Calculated properties

amorphous InGaZnO4 (a-InGaZnO4), Zn atom (bonded to 5 O; 2.93 Å from the defect) at an O vacancy holding one H (charge -1; as H on metal; the missing O was bonded to 2 In and 1 Zn; nearest metals In at 2.0 Å, In at 2.1 Å, Zn at 2.4 Å, Ga at 2.8 Å and Ga at 2.9 Å) by HSE06 on r²SCAN geometries (remark: such values missed their lab check; a learned potential made the glass; metals trap two of the electrons, and in HSE06 such forms are almost never as stable as charge +1) → quadrupole coupling C_Q of ⁶⁷Zn 24.3 MHz